Calculated properties

- gaseous SbH2(OSiMe3), name: dihydrido(trimethylsiloxo)antimony: G0W0@ωB97X-D3(BJ)//ωB97X-D3(BJ) (remark: not checked against measurements) binding energy of the occupied level numbered 2 from the HOMO, degenerate sets counted once 10.3 eV, binding energy of the occupied level numbered 3 from the HOMO, degenerate sets counted once 10.5 eV, binding energy of the occupied level numbered 4 from the HOMO, degenerate sets counted once 11.6 eV, binding energy of the occupied level numbered 5 from the HOMO, degenerate sets counted once 12.4 eV, binding energy of the occupied level numbered 6 from the HOMO, degenerate sets counted once 12.9 eV, binding energy of the occupied level numbered 7 from the HOMO, degenerate sets counted once 13.1 eV